At the binary-encounter-Bethe (BEB) theory on Hartree-Fock orbitals with an ωB97M-V threshold level, gaseous PtMe3 (name: trimethylplatinum) (remark: not checked against measurements; Hartree-Fock's electronic state may differ from DFT's) shows a ⟨σ_ion v⟩ for Maxwellian electrons at kT_e = 2 eV of 4.9e-16 m³/s, a ⟨σ_ion v⟩ for Maxwellian electrons at kT_e = 3 eV of 3.4e-15 m³/s, a ⟨σ_ion v⟩ for Maxwellian electrons at kT_e = 5 eV of 2.1e-14 m³/s and a ⟨σ_ion v⟩ for Maxwellian electrons at kT_e = 10 eV of 1.1e-13 m³/s.
At the binary-encounter-Bethe (BEB) theory on Hartree-Fock orbitals with an ωB97M-V threshold level, gaseous GeMe2Et (name: ethyldimethylgermanium) (remark: not checked against measurements) shows a ⟨σ_ion v⟩ for Maxwellian electrons at kT_e = 2 eV of 7.7e-16 m³/s, a ⟨σ_ion v⟩ for Maxwellian electrons at kT_e = 3 eV of 4.4e-15 m³/s, a ⟨σ_ion v⟩ for Maxwellian electrons at kT_e = 5 eV of 2.4e-14 m³/s and a ⟨σ_ion v⟩ for Maxwellian electrons at kT_e = 10 eV of 1.1e-13 m³/s.
According to binary-encounter-Bethe (BEB) theory on Hartree-Fock orbitals with an ωB97M-V threshold, gaseous SnClBr2 (name: dibromochlorotin) (remark: not checked against measurements) has a ⟨σ_ion v⟩ for Maxwellian electrons at kT_e = 2 eV of 3.7e-16 m³/s, a ⟨σ_ion v⟩ for Maxwellian electrons at kT_e = 3 eV of 3.3e-15 m³/s, a ⟨σ_ion v⟩ for Maxwellian electrons at kT_e = 5 eV of 2.2e-14 m³/s and a ⟨σ_ion v⟩ for Maxwellian electrons at kT_e = 10 eV of 1.1e-13 m³/s.
According to binary-encounter-Bethe (BEB) theory on Hartree-Fock orbitals with an ωB97M-V threshold, gaseous InI3 (name: indium triiodide) (remark: not checked against measurements) has a ⟨σ_ion v⟩ for Maxwellian electrons at kT_e = 2 eV of 8.7e-16 m³/s, a ⟨σ_ion v⟩ for Maxwellian electrons at kT_e = 3 eV of 6.6e-15 m³/s, a ⟨σ_ion v⟩ for Maxwellian electrons at kT_e = 5 eV of 3.8e-14 m³/s and a ⟨σ_ion v⟩ for Maxwellian electrons at kT_e = 10 eV of 1.7e-13 m³/s.
According to binary-encounter-Bethe (BEB) theory on Hartree-Fock orbitals with an ωB97M-V threshold, gaseous BeCl2 (name: beryllium dichloride) (remark: not checked against measurements) has a ⟨σ_ion v⟩ for Maxwellian electrons at kT_e = 2 eV of 1.1e-16 m³/s, a ⟨σ_ion v⟩ for Maxwellian electrons at kT_e = 3 eV of 1.2e-15 m³/s, a ⟨σ_ion v⟩ for Maxwellian electrons at kT_e = 5 eV of 9.4e-15 m³/s and a ⟨σ_ion v⟩ for Maxwellian electrons at kT_e = 10 eV of 5.4e-14 m³/s.
At the binary-encounter-Bethe (BEB) theory on Hartree-Fock orbitals with an ωB97M-V threshold level, gaseous Zr(OMe) (name: methoxozirconium) (remark: not checked against measurements; Hartree-Fock's electronic state may differ from DFT's) shows a ⟨σ_ion v⟩ for Maxwellian electrons at kT_e = 2 eV of 2.8e-15 m³/s, a ⟨σ_ion v⟩ for Maxwellian electrons at kT_e = 3 eV of 1.1e-14 m³/s, a ⟨σ_ion v⟩ for Maxwellian electrons at kT_e = 5 eV of 3.6e-14 m³/s and a ⟨σ_ion v⟩ for Maxwellian electrons at kT_e = 10 eV of 1.1e-13 m³/s.
At the binary-encounter-Bethe (BEB) theory on Hartree-Fock orbitals with an ωB97M-V threshold level, gaseous WBr (name: tungsten monobromide) (remark: not checked against measurements; its ionization threshold is unsure; Hartree-Fock's electronic state may differ from DFT's) shows a ⟨σ_ion v⟩ for Maxwellian electrons at kT_e = 2 eV of 7.3e-16 m³/s, a ⟨σ_ion v⟩ for Maxwellian electrons at kT_e = 3 eV of 4.6e-15 m³/s, a ⟨σ_ion v⟩ for Maxwellian electrons at kT_e = 5 eV of 2.4e-14 m³/s and a ⟨σ_ion v⟩ for Maxwellian electrons at kT_e = 10 eV of 9.6e-14 m³/s.
According to binary-encounter-Bethe (BEB) theory on Hartree-Fock orbitals with an ωB97M-V threshold, gaseous Rh(O)H2 (name: dihydridooxorhodium) (remark: not checked against measurements; Hartree-Fock's electronic state may differ from DFT's) has a ⟨σ_ion v⟩ for Maxwellian electrons at kT_e = 2 eV of 1.2e-16 m³/s, a ⟨σ_ion v⟩ for Maxwellian electrons at kT_e = 3 eV of 1.1e-15 m³/s, a ⟨σ_ion v⟩ for Maxwellian electrons at kT_e = 5 eV of 7.9e-15 m³/s and a ⟨σ_ion v⟩ for Maxwellian electrons at kT_e = 10 eV of 4.4e-14 m³/s.
At the binary-encounter-Bethe (BEB) theory on Hartree-Fock orbitals with an ωB97M-V threshold level, gaseous Ga(NCO)2 (name: bis(isocyanato)gallium) (remark: not checked against measurements) shows a ⟨σ_ion v⟩ for Maxwellian electrons at kT_e = 2 eV of 1.7e-16 m³/s, a ⟨σ_ion v⟩ for Maxwellian electrons at kT_e = 3 eV of 1.4e-15 m³/s, a ⟨σ_ion v⟩ for Maxwellian electrons at kT_e = 5 eV of 1e-14 m³/s and a ⟨σ_ion v⟩ for Maxwellian electrons at kT_e = 10 eV of 5.8e-14 m³/s.
According to binary-encounter-Bethe (BEB) theory on Hartree-Fock orbitals with an ωB97M-V threshold, gaseous Rh(allyl)3 (name: tris(allyl)rhodium) (remark: not checked against measurements; Hartree-Fock's electronic state may differ from DFT's) has a ⟨σ_ion v⟩ for Maxwellian electrons at kT_e = 2 eV of 1.1e-15 m³/s, a ⟨σ_ion v⟩ for Maxwellian electrons at kT_e = 3 eV of 7.2e-15 m³/s, a ⟨σ_ion v⟩ for Maxwellian electrons at kT_e = 5 eV of 4.1e-14 m³/s and a ⟨σ_ion v⟩ for Maxwellian electrons at kT_e = 10 eV of 2e-13 m³/s.
According to binary-encounter-Bethe (BEB) theory on Hartree-Fock orbitals with an ωB97M-V threshold, gaseous Ta(NtBu)(NH2)2 (name: diamido(tert-butylimido)tantalum) (remark: not checked against measurements; Hartree-Fock's electronic state may differ from DFT's) has a ⟨σ_ion v⟩ for Maxwellian electrons at kT_e = 2 eV of 1.1e-15 m³/s, a ⟨σ_ion v⟩ for Maxwellian electrons at kT_e = 3 eV of 6.3e-15 m³/s, a ⟨σ_ion v⟩ for Maxwellian electrons at kT_e = 5 eV of 3.5e-14 m³/s and a ⟨σ_ion v⟩ for Maxwellian electrons at kT_e = 10 eV of 1.7e-13 m³/s.
At the binary-encounter-Bethe (BEB) theory on Hartree-Fock orbitals with an ωB97M-V threshold level, gaseous CuFCl (name: chlorofluorocopper) (remark: not checked against measurements; Hartree-Fock's electronic state may differ from DFT's) shows a ⟨σ_ion v⟩ for Maxwellian electrons at kT_e = 2 eV of 9e-17 m³/s, a ⟨σ_ion v⟩ for Maxwellian electrons at kT_e = 3 eV of 9.2e-16 m³/s, a ⟨σ_ion v⟩ for Maxwellian electrons at kT_e = 5 eV of 7e-15 m³/s and a ⟨σ_ion v⟩ for Maxwellian electrons at kT_e = 10 eV of 4.1e-14 m³/s.
According to binary-encounter-Bethe (BEB) theory on Hartree-Fock orbitals with an ωB97M-V threshold, gaseous Rh(allyl)(CO)2 (name: (allyl)dicarbonylrhodium) (remark: not checked against measurements; Hartree-Fock's electronic state may differ from DFT's) has a ⟨σ_ion v⟩ for Maxwellian electrons at kT_e = 2 eV of 8.7e-16 m³/s, a ⟨σ_ion v⟩ for Maxwellian electrons at kT_e = 3 eV of 5.1e-15 m³/s, a ⟨σ_ion v⟩ for Maxwellian electrons at kT_e = 5 eV of 2.7e-14 m³/s and a ⟨σ_ion v⟩ for Maxwellian electrons at kT_e = 10 eV of 1.3e-13 m³/s.
At the binary-encounter-Bethe (BEB) theory on Hartree-Fock orbitals with an ωB97M-V threshold level, gaseous Zr(NMe2)(OH) (name: (dimethylamido)(hydroxo)zirconium) (remark: not checked against measurements; Hartree-Fock's electronic state may differ from DFT's; a ground state's spin is unsure; spin-contaminated) shows a ⟨σ_ion v⟩ for Maxwellian electrons at kT_e = 2 eV of 2.1e-15 m³/s, a ⟨σ_ion v⟩ for Maxwellian electrons at kT_e = 3 eV of 8.6e-15 m³/s, a ⟨σ_ion v⟩ for Maxwellian electrons at kT_e = 5 eV of 3.4e-14 m³/s and a ⟨σ_ion v⟩ for Maxwellian electrons at kT_e = 10 eV of 1.3e-13 m³/s.
At the binary-encounter-Bethe (BEB) theory on Hartree-Fock orbitals with an ωB97M-V threshold level, gaseous MoSCl3 (name: trichlorosulfidomolybdenum) (remark: not checked against measurements; Hartree-Fock's electronic state may differ from DFT's) shows a ⟨σ_ion v⟩ for Maxwellian electrons at kT_e = 2 eV of 3e-16 m³/s, a ⟨σ_ion v⟩ for Maxwellian electrons at kT_e = 3 eV of 2.7e-15 m³/s, a ⟨σ_ion v⟩ for Maxwellian electrons at kT_e = 5 eV of 2e-14 m³/s and a ⟨σ_ion v⟩ for Maxwellian electrons at kT_e = 10 eV of 1.1e-13 m³/s.
According to binary-encounter-Bethe (BEB) theory on Hartree-Fock orbitals with an ωB97M-V threshold, gaseous NO2 (name: nitrogen dioxide) (remark: not checked against measurements) has a ⟨σ_ion v⟩ for Maxwellian electrons at kT_e = 2 eV of 3.2e-17 m³/s, a ⟨σ_ion v⟩ for Maxwellian electrons at kT_e = 3 eV of 3.4e-16 m³/s, a ⟨σ_ion v⟩ for Maxwellian electrons at kT_e = 5 eV of 2.8e-15 m³/s and a ⟨σ_ion v⟩ for Maxwellian electrons at kT_e = 10 eV of 1.8e-14 m³/s.
At the binary-encounter-Bethe (BEB) theory on Hartree-Fock orbitals with an ωB97M-V threshold level, gaseous Pt(C2H4)(CO)2 (name: dicarbonyl(ethylene)platinum) (remark: not checked against measurements; Hartree-Fock's electronic state may differ from DFT's) shows a ⟨σ_ion v⟩ for Maxwellian electrons at kT_e = 2 eV of 3.9e-16 m³/s, a ⟨σ_ion v⟩ for Maxwellian electrons at kT_e = 3 eV of 3e-15 m³/s, a ⟨σ_ion v⟩ for Maxwellian electrons at kT_e = 5 eV of 1.9e-14 m³/s and a ⟨σ_ion v⟩ for Maxwellian electrons at kT_e = 10 eV of 1e-13 m³/s.
At the binary-encounter-Bethe (BEB) theory on Hartree-Fock orbitals with an ωB97M-V threshold level, gaseous FeF3 (name: iron trifluoride) (remark: not checked against measurements; Hartree-Fock's electronic state may differ from DFT's) shows a ⟨σ_ion v⟩ for Maxwellian electrons at kT_e = 2 eV of 1.3e-17 m³/s, a ⟨σ_ion v⟩ for Maxwellian electrons at kT_e = 3 eV of 2.2e-16 m³/s, a ⟨σ_ion v⟩ for Maxwellian electrons at kT_e = 5 eV of 2.6e-15 m³/s and a ⟨σ_ion v⟩ for Maxwellian electrons at kT_e = 10 eV of 2.2e-14 m³/s.
At the binary-encounter-Bethe (BEB) theory on Hartree-Fock orbitals with an ωB97M-V threshold level, gaseous OsO3 (name: osmium trioxide) (remark: not checked against measurements; Hartree-Fock's electronic state may differ from DFT's) shows a ⟨σ_ion v⟩ for Maxwellian electrons at kT_e = 2 eV of 4.9e-17 m³/s, a ⟨σ_ion v⟩ for Maxwellian electrons at kT_e = 3 eV of 5.9e-16 m³/s, a ⟨σ_ion v⟩ for Maxwellian electrons at kT_e = 5 eV of 5.4e-15 m³/s and a ⟨σ_ion v⟩ for Maxwellian electrons at kT_e = 10 eV of 3.7e-14 m³/s.
At the binary-encounter-Bethe (BEB) theory on Hartree-Fock orbitals with an ωB97M-V threshold level, gaseous W(CO)2(N2) (name: dicarbonyl(dinitrogen)tungsten) (remark: not checked against measurements; Hartree-Fock's electronic state may differ from DFT's) shows a ⟨σ_ion v⟩ for Maxwellian electrons at kT_e = 2 eV of 1.3e-15 m³/s, a ⟨σ_ion v⟩ for Maxwellian electrons at kT_e = 3 eV of 6.5e-15 m³/s, a ⟨σ_ion v⟩ for Maxwellian electrons at kT_e = 5 eV of 2.9e-14 m³/s and a ⟨σ_ion v⟩ for Maxwellian electrons at kT_e = 10 eV of 1.2e-13 m³/s.
At the binary-encounter-Bethe (BEB) theory on Hartree-Fock orbitals with an ωB97M-V threshold level, gaseous PdF3 (name: palladium trifluoride) (remark: not checked against measurements; its ionization threshold is unsure; Hartree-Fock's electronic state may differ from DFT's) shows a ⟨σ_ion v⟩ for Maxwellian electrons at kT_e = 2 eV of 1.5e-17 m³/s, a ⟨σ_ion v⟩ for Maxwellian electrons at kT_e = 3 eV of 2.6e-16 m³/s, a ⟨σ_ion v⟩ for Maxwellian electrons at kT_e = 5 eV of 3.1e-15 m³/s and a ⟨σ_ion v⟩ for Maxwellian electrons at kT_e = 10 eV of 2.6e-14 m³/s.
At the binary-encounter-Bethe (BEB) theory on Hartree-Fock orbitals with an ωB97M-V threshold level, gaseous SnF2Cl2 (name: dichlorodifluorotin) (remark: not checked against measurements) shows a ⟨σ_ion v⟩ for Maxwellian electrons at kT_e = 2 eV of 6.3e-17 m³/s, a ⟨σ_ion v⟩ for Maxwellian electrons at kT_e = 3 eV of 8.5e-16 m³/s, a ⟨σ_ion v⟩ for Maxwellian electrons at kT_e = 5 eV of 8.1e-15 m³/s and a ⟨σ_ion v⟩ for Maxwellian electrons at kT_e = 10 eV of 5.4e-14 m³/s.
According to binary-encounter-Bethe (BEB) theory on Hartree-Fock orbitals with an ωB97M-V threshold, gaseous SiMe3(NCO) (name: (isocyanato)trimethylsilane) (remark: not checked against measurements) has a ⟨σ_ion v⟩ for Maxwellian electrons at kT_e = 2 eV of 2.3e-16 m³/s, a ⟨σ_ion v⟩ for Maxwellian electrons at kT_e = 3 eV of 2.1e-15 m³/s, a ⟨σ_ion v⟩ for Maxwellian electrons at kT_e = 5 eV of 1.6e-14 m³/s and a ⟨σ_ion v⟩ for Maxwellian electrons at kT_e = 10 eV of 9.5e-14 m³/s.
At the binary-encounter-Bethe (BEB) theory on Hartree-Fock orbitals with an ωB97M-V threshold level, gaseous CrO2H(OiPr) (name: hydrido(isopropoxo)dioxochromium) (remark: not checked against measurements; its ionization threshold is unsure; Hartree-Fock's electronic state may differ from DFT's) shows a ⟨σ_ion v⟩ for Maxwellian electrons at kT_e = 2 eV of 1.3e-16 m³/s, a ⟨σ_ion v⟩ for Maxwellian electrons at kT_e = 3 eV of 1.4e-15 m³/s, a ⟨σ_ion v⟩ for Maxwellian electrons at kT_e = 5 eV of 1.2e-14 m³/s and a ⟨σ_ion v⟩ for Maxwellian electrons at kT_e = 10 eV of 7.8e-14 m³/s.